DFT results

ordered PbZr₀.₅Ti₀.₅O₃ (Amm2) was studied in vdW-DF-C09, where its conduction-band effective mass equals 0.30 mₑ. BiSbAs₂O₁₀ (P1̄) was studied in MACE-MPA-0 (machine-learned potential), where its V/N equals 15 A^3/atom.